GGA-PBEsol predicts that MgZnCdSe$_2$Te (space group Cm) has an electron band mass of 0.09 m0.

GGA-PBEsol gives CsLiSe (space group P-6m2) an electron band mass of 0.29 m0.